{"compound": "cubic yttrium(III) oxide", "system": "N_O-Hᵢ complex, in its lowest form at each charge", "method": "DFT-HSE06", "remark": "the pair may not be bound; not checked against measurements", "(2-/0) defect level above the top of the valence band [eV]": 4.54, "pressure coefficient of the (0/-2) charge transition level with respect to the valence band edge [meV/GPa]": 15, "shift per unit pressure of the (0/-2) trap depth measured from the conduction band edge, E_C − E_T [meV/GPa]": 14}
{"compound": "aluminium arsenide (AlAs)", "space_group": "F4̄3m, No. 216", "system": "substitutional Sc on the Al site at the (111) intrinsic stacking fault, charge 0", "method": "DFT-r2SCAN", "Bader charge on Sc at the site closest to the fault plane [e]": 1.69, "nearest-neighbour distance of Sc at the site closest to the fault plane [Å]": 2.599, "Bader charge of Sc far from the fault [e]": 1.69, "shortest bond length of Sc in the bulk-like region away from the fault [Å]": 2.596, "relaxation volume Ω_rel in the bulk-like region distant from the fault [Å3]": 10.7}
{"compound": "HfO₂(1̄11) (monoclinic, hydroxylated, 2.3 terminal OH nm⁻² + 2.3 bridging OH nm⁻²)", "system": "adsorbed product of the step O-H* + WF6 → O-WF5* + HF, coverage 0.76 per nm²", "method": "r2SCAN on r2SCAN+rVV10 geometries", "remark": "the product may have lower forms", "change in the vacuum energy level from the adsorbate-free to the adsorbate-covered surface [eV]": 0.83}
{"compound": "amorphous In-Ga-Zn-O (In:Ga:Zn = 4:1:1)", "system": "In atom (bonded to 5 O and 1 H; to 6 O without the defect; 1.90 Å from the defect) at an O vacancy holding one H (charge +1; as H on metal; the missing O was bonded to 2 In and 1 Ga; nearest metals In at 2.0 Å, In at 2.2 Å, Ga at 2.9 Å, In at 3.3 Å and In at 3.9 Å)", "method": "DFT-r2SCAN", "remark": "such values missed their lab check, which had only other elements; a learned potential made the glass; includes a lasting rearrangement of the glass", "¹¹⁵In NQCC (C_Q) [MHz]": -159, "quadrupole asymmetry parameter η": 0.77}
{"compound": "amorphous SiO₂ surface with a coverage of 4.1 OH/nm²", "system": "etch step (*O)3SiF + SF4(g) → (*O)2SiF2 + *OSF3 (SF4 breaking the Si-O back bond), at the Si that starts bonded to F at 1.58, O at 1.60, O at 1.61 and O at 1.63 Å, whose 1.60 Å bond breaks, 1.45 nm² cell", "method": "r2SCAN+rVV10", "remark": "one patch of a glass that a learned potential made; one site of one small amorphous model; the reference surface relaxed to a lower form; the surface is metastable, as it has a lower form", "calculated E_g of the thin slab before reaction, surface states included [eV]": 6.22, "calculated HOMO–LUMO gap of the thin slab with the reaction products adsorbed, including surface states [eV]": 5.23}
{"compound": "F in place of one Mo atom 2.5 Å below the Mo(111) surface", "system": "F relaxes off the site", "method": "RPBE on rescaled rev-vdW-DF2 geometries", "remark": "the same calculation in rev-vdW-DF2 missed its lab check on pure metals; a host atom moved far off its site; metastable, as a structure with a displaced host atom lies over 1 eV lower", "ΔE for host + HF(g) → host with F replacing one Mo + ½ H₂(g) + Mo(s) [eV]": 3.91, "impurity segregation energy, E(this site) − E(same site type 5.2 Å deep) [eV]": -0.23}
{"compound": "van der Waals bilayer of MoSSe in AbA BcB registry with the S sides of its two S-Mo-Se layers facing each other", "system": "sites lettered from the bottom, anions in capitals, doped by two symmetric gates, carriers at 300 K, atoms held fixed", "method": "rev-vdW-DF2", "remark": "not checked against measurements; rough if the carriers fill a light pocket", "Fermi level relative to the valence band maximum at a hole density of 3×10¹³ cm⁻² [meV]": -81, "Fermi level relative to the valence band maximum at a hole density of 1×10¹³ cm⁻² [meV]": -15, "Fermi level relative to the valence band maximum at a hole density of 0.3×10¹³ cm⁻² [meV]": 26, "Fermi level relative to the conduction band minimum at an electron density of 0.3×10¹³ cm⁻² [meV]": -79, "Fermi level relative to the conduction band minimum at an electron density of 1×10¹³ cm⁻² [meV]": -45, "Fermi level relative to the conduction band minimum at an electron density of 3×10¹³ cm⁻² [meV]": -12}
{"compound": "niobium metal (Nb)", "system": "Cu_Nb-v_Nb complex, in the lowest form on its migration path", "method": "DFT-PBEsol", "remark": "this method missed its lab check", "lowest principal value of the force dipole tensor (positive when it dilates the crystal) [eV]": -16.6, "intermediate eigenvalue of the elastic dipole tensor (positive for lattice expansion) [eV]": -16.6, "maximum eigenvalue of the elastic dipole tensor P_ij (positive = expansive) [eV]": -13.8}
{"compound": "gas-phase dissociation SiF2(NEt2)⁺ → SiF2 + NEt2⁺ (rearranged)", "method": "ωB97M-V//ωB97X-D3(BJ)", "remark": "not checked against measurements", "fragmentation energy at 0 K [eV]": 0.08}
{"compound": "CHC(O)CHO* + O* → CHC(O)CO* + OH* on Cu(111)", "method": "r2SCAN+rVV10//rev-vdW-DF2", "remark": "not checked against measurements", "reaction energy for separately adsorbed reactants and products [eV]": 0.05}
{"compound": "the rock-salt TiN(001) / CsCl-type RuAl(110) junction", "system": "listed from the bottom up, matched at 4:3 surface cells, strained by up to 2.9%, each crystal's close-packed rows turned from the last one's by 11°", "method": "DFT-r2SCAN", "remark": "an idealized interface", "net Bader charge per unit area of the lower TiN [e/nm²]": 1.1, "net areal Bader charge of the upper RuAl layer [e/nm²]": -1.1}
{"compound": "amorphous InGaZnO4 of low density (4.75 g/cm³)", "system": "Zn atom (neighbours O at 1.86, 1.88 and 1.91 Å; nearest metal Ga at 3.06 Å; 4.64 Å from the defect) at an O vacancy holding two H (charge +1; as H2; the missing O was bonded to 1 Ga and 2 Zn; nearest metals Ga at 1.8 Å, Zn at 2.6 Å, Zn at 2.8 Å, In at 3.1 Å and Ga at 3.7 Å)", "method": "DFT-r2SCAN", "remark": "not checked against measurements; a learned potential made the glass; the structure isn't a minimum in HSE06; the isotropic part lacks core polarization; this form is never the stable one in HSE06", "isotropic part of the ⁶⁷Zn hyperfine interaction [MHz]": 20.1, "⁶⁷Zn HFC tensor principal value of least magnitude [MHz]": 19.2, "principal value of A(⁶⁷Zn) with the second-largest magnitude [MHz]": 20.0, "principal ⁶⁷Zn HFCC (largest in magnitude) [MHz]": 21.3}
{"compound": "titanium trialuminide (TiAl₃)", "space_group": "I4/mmm, No. 139", "system": "Clᵢ diffusion", "method": "PBEsol on rescaled r2SCAN geometries", "remark": "not checked against measurements", "diffusion barrier in the (001) plane without zero-point correction [eV]": 0.42, "energy barrier to diffusion parallel to the (001) plane with zero-point vibrational energy from r2SCAN [eV]": 0.39}
{"compound": "wurtzite AlN with 12.5% Mg and 12.5% Si on the cation sublattice", "system": "stress-free, one quasi-random Al36Mg6Si6N48 cell, single domain", "method": "DFT-r2SCAN", "remark": "not checked against measurements", "elastic stiffness C11 [GPa]": 379, "elastic stiffness C12 [GPa]": 131, "elastic stiffness C13 [GPa]": 103, "elastic stiffness C33 [GPa]": 352, "elastic stiffness C44 [GPa]": 116}
{"compound": "amorphous In-Ga-Zn oxide (In:Ga:Zn = 3:1:1)", "system": "Ga atom (bonded to 5 O at 1.87 to 2.16 Å), defect-free, quenched sample 4", "method": "LAK on r2SCAN geometries", "remark": "such values missed their lab check; a learned potential made the glass", "⁷¹Ga NMR quadrupolar coupling parameter C_Q [MHz]": -13.8}
{"compound": "cyclo[CH2CH2CH2CH2CH2CH2CHCH] adsorbed on Al-terminated θ-CuAl2(001)", "method": "RPBE//rev-vdW-DF2", "remark": "the same calculation in rev-vdW-DF2 missed its lab check", "E_ad (negative = bound) [eV]": -0.19, "E_form using CH₄ gas and H₂ gas as references [eV]": 7.87}